Calculated properties

Crystal; System; Functional; Remark; QTAIM charge of the attacked Ca center [e]; net Bader charge on the departing O [e]; Bader charge on the attacking H atom of the molecule [e]; Bader charge on the transferred H atom [e]
amorphous CaMgSi2O6; reaction Ca-O + H2 → Ca-H + H-O of one molecule with one Ca-O bond, at one 2.33 Å bond picked as typical, with the attacked Ca bonded to 8 O, and the leaving O to 1 Si, 1 Mg and 2 Ca at angles of 84°, 91° and 140° to the bond, with the molecule beside it, before it reacts; r2SCAN+rVV10; a learned potential made the glass; 1.64; -1.60; 0.09; -0.13